With r2SCAN, we obtain for ScFe4Sn (space group F-43m) a magnitude of ms(Sc) with SOC of 0.47 μB, a magnitude of ms(Fe) with SOC of 2.80 μB and a net spin magnetic moment including spin–orbit interaction of 10.13 μB per formula unit.

With r2SCAN, we obtain for WNi8Ir2 (space group P-1) a magnitude of ms(Ir) with SOC of 0.18 μB and a net spin magnetic moment including spin–orbit interaction of 1.42 μB per formula unit.

With r2SCAN, we obtain for Hf4FePd (space group P4/mcc) a magnitude of ms(Fe) with SOC of 1.10 μB.

Calculations on LiTl2VBr6 (space group P-1) with r2SCAN+U+rVV10 yield a magnitude of ms(V) with SOC of 1.84 μB.